First-principles data

## wurtzite GaN (P63mc), interstitial Mo, charge +3, spin 3/2, about Cs symmetry, nucleus: Ga with 4 N at 1.91 to 2.02 Å, 2.81 Å from the atom with the most spin
DD-PBE0 on HSE06 geometries results
remark: the sign means little, as η is near 1
quadrupole coupling eQVzz/h of ⁶⁹Ga: 26.9 MHz

## β-Ga2O3, nearest-neighbor Be_{Ga}–C_{O} pair, charge 0, spin 1/2, on the Ga site with 4 O at a mean 1.84 Å and the O site with 3 Ga at a mean 1.87 Å, about C1 symmetry, nucleus: Ga with 3 O at 1.83 to 1.89 Å and 1 C at 1.96 Å, 1.96 Å from the atom with the most spin
r2SCAN on HSE06 geometries results
remark: this charge is never the stable one
quadrupole coupling eQVzz/h of ⁶⁹Ga: -39.3 MHz
net spin on the atom (in its Voronoi cell): 0.013 electrons